{"formula": "Pr2Mn3Sb4S12", "sg": "P-1", "case": "(-131) slab, outermost layer S, subsurface PrSb", "xc": "DFT-r2SCAN", "outer atoms move out from slab middle (S) [Å]": 0.05}
{"formula": "ordered Cd0.75Zn0.25O", "sg": "Pmn2_1", "case": "Pm_Cd center, site 2a at 0 0.16 0", "xc": "r2SCAN with HSE06 band edges", "remark": "further charges may be stable; Its formation energy is below zero at every Fermi level, so either the crystal takes up this defect in bulk, or a competing phase that would limit it isn't listed; 4f levels left out", "transition level above valence band (+1/0) [eV]": 1.29, "transition level below conduction band (+1/0) [eV]": 0.01}
{"formula": "ZnTe0.244S0.756", "sg": "F-43m", "case": "configurationally random alloy", "xc": "r2SCAN+rVV10", "formation energy [eV per atom]": -0.8}
{"formula": "bixbyite In2O3", "sg": "Ia-3", "case": "Ge_In–N_O complex", "xc": "DFT-r2SCAN", "binding energy (positive if they attract) (Ge_In(+1) + N_O(+2) → Ge_In–N_O(+3)) [eV]": 0.28, "binding energy (positive if they attract) (Ge_In(+1) + N_O(-1) → Ge_In–N_O(0)) [eV]": 0.62}
{"formula": "Ba2MgSi2O7", "sg": "P-42_1m", "case": "Li_Mg center, in the growth that favours it most", "xc": "r2SCAN with HSE06 band edges", "remark": "further charges may be stable", "formation energy with Fermi level in mid gap [eV]": 0.20}
{"formula": "AgIn2AsTe2", "sg": "I-4m2", "case": "(001) surface, ending in half a plane of Ag over Te, from the bulk band edges", "xc": "r2SCAN+rVV10", "ionization energy [eV]": 4.8}
{"formula": "SbOF3", "sg": "P-1", "case": "H_i center, in equilibrium with the phases into which the crystal would decompose", "xc": "r2SCAN+rVV10 with HSE06 band edges", "formation energy with Fermi level at valence band top (charge +1) [eV]": -2.38, "formation energy with Fermi level at valence band top (charge 0) [eV]": 1.61, "formation energy with Fermi level at valence band top (charge -1) [eV]": 5.04}
{"formula": "Cu2In2O5", "sg": "Pna2_1", "case": "Vac_O^{0} center, site 4a at 0.12 0.19 0.55, O-rich", "xc": "DFT-r2SCAN", "formation energy [eV]": 3.1}